According to LDA, Cd$_2$HgTe$_3$ in P3m1 has an average volume per atom of 32.8 Å³/atom.